Simulation summary

Crystal; Space group; Theory; Remark; Mixing energy relative to SrAg2Al2 and CaAg2Al2 in the P4/nmm structure [meV per atom]
SrCaAg4Al4; Imma; BEEF-vdW; doubtful: it includes the strain energy of another functional's geometry; 0.535